Ti<sub>3</sub>Mo<sub>3</sub>RhCu (R3) by DFT-PBEsol → formation enthalpy -0.21 eV/atom
InYTe2 (R3m) by DFT-PBEsol → formation enthalpy -0.94 eV/atom
Hf<sub>2</sub>WGa<sub>3</sub> (R-3m) by r2SCAN+SOC → formation enthalpy -0.37 eV/atom
Rb<sub>2</sub>MgSiS<sub>4</sub> (I-42m) by BLYP → formation enthalpy -1.21 eV/atom
LaLu<sub>3</sub>Ag<sub>4</sub>O<sub>4</sub> (I4mm) by DFT-r2SCAN → formation enthalpy -2.14 eV/atom
barium scandium ruthenium oxide (Ba2ScRuO6) (Fm-3m) by rMS-RPBEl (remark: not the ground state) → formation enthalpy -2.35 eV/atom
IrRhZnSn (F-43m) by DFT-r2SCAN → formation enthalpy -0.35 eV/atom
Li<sub>2</sub>ZnGeTe<sub>4</sub> (I-4) by SCAN+rVV10 → formation enthalpy -0.55 eV/atom
PbGeSi<sub>8</sub> (R3m) by PET-MAD-S 1.6 (machine-learned potential) → formation enthalpy 0.15 eV/atom
Ca<sub>2</sub>Pt<sub>3</sub>Au<sub>3</sub>Al<sub>4</sub> (Cmmm) by DFT-PBEsol → formation enthalpy -0.77 eV/atom
TiIr<sub>5</sub> (Cmmm) by DFT-r2SCAN → formation enthalpy -0.49 eV/atom
GaAlP<sub>2</sub> (I-42d) by DFT-r2SCAN → formation enthalpy -0.63 eV/atom